Simulation summary

When Cu_Ga× in LaCuZnGa2 [#119] (25-atom cell, chemical potentials of the pure elements) is calculated with LDA (remark: doubtful: it includes the strain energy of another functional's geometry), the formation energy is 1.18 eV.

We ran PBEsol on V_Sc× in ScTiO [#129] (24-atom cell, chemical potentials of the pure elements) and found that its formation energy is 1.49 eV.

When Ni_Cu× in Ni2CuAl2 [#160] (35-atom cell, chemical potentials of the pure elements) is calculated with r²SCAN+rVV10, the formation energy is -0.19 eV.

When a neutral Al interstitial in Ba2ZnAl7 [P-4m2] (40-atom cell, from the pure elements) is calculated with r²SCAN+SOC (remark: doubtful: it includes the strain energy of another functional's geometry), the formation energy is 1.32 eV.